HSE06 with spin-orbit coupling where it matters, at 300 K predicts that rhombohedral ZnGaON in R3m has a density-of-states mass of the electrons in HSE06 of 0.22 mₑ.
HSE06 with spin-orbit coupling where it matters, at 300 K predicts that trigonal BeGaNS in P3m1 has a density-of-states mass of the electrons in HSE06 of 0.30 mₑ.